First-principles data

Calculations on the (110) surface of ZrAgAu [I4mm] with PET-MAD yield a transition-state energy for H2 dissociation (MLIP energies and geometries) of 0.03 eV, a non-dissociative H2 adsorption energy for structures optimised and evaluated with a machine-learning interatomic potential of -0.40 eV and a dissociative adsorption energy of H2 with fragments on neighboring sites, relaxed and evaluated with a machine-learned potential of -0.46 eV.

With r2SCAN+U, we obtain for Ba2MnFeO6 [Amm2] a largest local moment of 3.27 μB, a saturation magnetization of 0.00 T and an energy by which FM order is favored over the best competing order of -8 meV per magnetic atom.

Calculations on Sr3H2(BH4)2F2 [C2/m] with r2SCANh yield a theoretical band gap E_g of 4.26 eV.

Calculations on the (001) facet of KAs4O6F [C2/m] with HSE06, with the vacuum from r2SCAN+rVV10 yield a HSE06 ionisation potential (IP) of 5.94 eV and an electron affinity χ of the lowest-energy surface calculated with HSE06 of 1.55 eV.

Calculations on Ta4N5 [I4/m] (compare: mixture) with LDA against the same mixture yield a LDA energy relative to the mixture of competing phases of -18 meV/atom.

Calculations on Pb(HF2)F [P21/m] with r2SCAN+rVV10 yield a net magnetization of 0.00 μB/atom.

Calculations on Ca4AsCl5 [C2/m] with r2SCAN+rVV10 yield a ΔE_f of -2.47 eV/atom.

Calculations on Si: the Si(001) surface with 3 F added, structure 951291 with PBEsol yield an energy difference ΔE with respect to the starting configuration of -1.39 eV.

Calculations on 1T-tantalum disulfide with r2SCAN+rVV10 yield a barrier height for layer gliding of 2.31 meV/Å² and a barrier height for layer gliding (at the higher-barrier gap where there are two) of 2.31 meV/Å².

With r2SCAN+rVV10, we obtain for Ac3SbSe3 [Pnma] a volume of 34.6 Å³/atom.

Calculations on boron monoselenide (BSe) [R3m] with r2SCAN+rVV10 yield a barrier height for layer gliding of 1.00 meV/Å² and a barrier height for layer gliding (at the higher-barrier gap where there are two) of 1.00 meV/Å².

Calculations on TiN on 2.9 nm HfO2 and 0.4 nm SiO2, cap plane with 1 Al and 1 Y, contact plane with 1 Pt with PBEsol interface line-up with HSE06 oxide band edges yield an effective work function (EWF) of 4.30 eV.

With r2SCAN+rVV10, we obtain for TlBO3 [P6322] a ρ of 7.56 g/cc, a decomposition energy ΔE_d (compound minus competing phases) of 41 meV/atom and a cohesive energy per atom of 5.15 eV/atom.

Calculations on Ra2ScGaO5 [Cmcm] with r2SCAN yield a net magnetization of 0.00 μB/atom.

With r2SCAN, we obtain for InIrV2O8 [C2/m] a ΔE_f of -2.03 eV/atom.

Calculations on KYb3Si5 [Cmcm] (ISPIN = 1) with r2SCAN+rVV10 yield a volume of 22.2 Å³/atom.